First-principles data

With transition-state theory on rev-vdW-DF2//r2SCAN+rVV10, we obtain for trimethylgallium adsorbed on a full inhibitor layer of aniline (bound by aniline + OH* → C6H6N* + H2O; 4.2 per nm²), less one molecule per cell, on amorphous HfO2 surface with an OH density of 6.7 nm⁻² (1.19 nm² cell) (remark: not checked against measurements; one patch of a glass that a learned potential made; with estimated vibrations) an Arrhenius parameter E_a of molecular desorption at 250 °C of 0.45 eV, a log10(k_des/s⁻¹) for molecular desorption at 150 °C of 10.7, a log10(k_des/s⁻¹) for molecular desorption at 250 °C of 11.8 and a log10(k_des/s⁻¹) for molecular desorption at 350 °C of 12.5. Calculations on bis(cyclopentadienyl)nickel adsorbed on a full inhibitor layer of aniline (bound by aniline → C6H6N* + ½ H2; 4.5 per nm²) on clean TiN(100) surface (1.78 nm² cell) with transition-state theory on r2SCAN+rVV10 (remark: not checked against measurements; its electronic state is in doubt; with estimated vibrations) yield an Arrhenius parameter E_a of molecular desorption at 250 °C of 0.38 eV, a log₁₀ of the Arrhenius prefactor for desorption of the intact molecule, in s⁻¹, at 250 °C of 16.7, a log10(k_des/s⁻¹) for molecular desorption at 150 °C of 12.1 and a log10(k_des/s⁻¹) for molecular desorption at 250 °C of 13.0. Calculations on bis(ethylcyclopentadienyl)ruthenium adsorbed on a full inhibitor layer of phenol (bound by phenol → C6H5O* + ½ H2; 2.5 per nm²), less one molecule per cell, on bare Ru(0001) slab (1.57 nm² cell) with transition-state theory on optB88-vdW//r2SCAN+rVV10 (remark: not checked against measurements; with estimated vibrations) yield an Arrhenius parameter E_a of molecular desorption at 250 °C of 1.03 eV, a log10(k_des/s⁻¹) for molecular desorption at 150 °C of 5.9, a log10(k_des/s⁻¹) for molecular desorption at 250 °C of 8.3 and a log10(k_des/s⁻¹) for molecular desorption at 350 °C of 9.9. With transition-state theory on r2SCAN+rVV10, we obtain for bis(ethylcyclopentadienyl)ruthenium adsorbed on a full inhibitor layer of phenylphosphonic acid (bound by PhPO3H2 + OH* → PC6H6O3* + H2O; 3.4 per nm²) on amorphous SiO2 surface with an OH density of 4.1 nm⁻² (1.45 nm² cell) (remark: not checked against measurements; one patch of a glass that a learned potential made; the slab has a lower form; with estimated vibrations) an Arrhenius parameter E_a of molecular desorption at 250 °C of 0.57 eV, a log₁₀ of the Arrhenius prefactor for desorption of the intact molecule, in s⁻¹, at 250 °C of 18.2, a log10(k_des/s⁻¹) for molecular desorption at 150 °C of 11.4 and a log10(k_des/s⁻¹) for molecular desorption at 250 °C of 12.7. With transition-state theory on r2SCAN+rVV10, we obtain for HfCl4 adsorbed on a full inhibitor layer of benzenethiol (bound by PhSH → C6H5S* + ½ H2; 2.0 per nm²) on bare W(110) slab (1.48 nm² cell) (remark: not checked against measurements; with estimated vibrations) an Arrhenius parameter E_a of molecular desorption at 250 °C of 0.77 eV, a log₁₀ of the Arrhenius prefactor for desorption of the intact molecule, in s⁻¹, at 250 °C of 18.3, a log10(k_des/s⁻¹) for molecular desorption at 150 °C of 9.1, a log10(k_des/s⁻¹) for molecular desorption at 250 °C of 10.9 and a log10(k_des/s⁻¹) for molecular desorption at 350 °C of 12.1.